{"compound": "tetragonal Am2GeMoO8", "space_group": "I-4", "method": "r²SCAN", "magnetic moment at the Mo site [Bohr magnetons]": 0.07}
{"compound": "triclinic Lu5Y11O24", "space_group": "P1", "method": "r²SCAN", "C11 [GPa]": 255, "C12 [GPa]": 103, "C13 [GPa]": 102, "C22 [GPa]": 249, "C23 [GPa]": 109, "C33 [GPa]": 251}
{"compound": "tetragonal CsNa2PSe4", "space_group": "I-42m", "method": "r2SCAN with spin–orbit coupling", "SO split-off energy [eV]": 0.20, "VB spin splitting [meV]": 0.00, "valence-band linear Rashba/Dresselhaus spin-splitting coefficient [eV Å]": 0.07, "energy separation of the spin-split conduction bands [meV]": 0.00}
{"compound": "M-type HoTaO4", "method": "r²SCAN", "remark": "4f levels left out", "bandgap pressure coefficient αP [meV/GPa]": 1.9, "computed derivative of the band gap with respect to ln V [eV]": -0.31, "computed hydrostatic deformation potential of the lowest direct gap (dE/d ln V) [eV]": 0.82, "bulk modulus [GPa]": 169}
{"compound": "monoclinic LaFeAl", "space_group": "C2/m", "method": "r²SCAN", "density of states at the Fermi energy [per eV per atom]": 0.40}
{"compound": "monoclinic CuNpBr6", "space_group": "C2", "method": "HSE", "computed band-gap energy [eV]": 1.59}
{"compound": "monoclinic Ba3Sn2As4", "space_group": "P21/c", "method": "r2SCAN+rVV10", "C44 [GPa]": 34.9, "C55 [GPa]": 33.1, "C66 [GPa]": 24.6, "C15 [GPa]": -12.4, "C25 [GPa]": 11.4, "C35 [GPa]": -1.2}
{"compound": "tetragonal Ti8PtAg3", "space_group": "P4/mmm", "method": "r²SCAN", "bandgap calculated with spin–orbit coupling (SOC) [eV]": 0.00}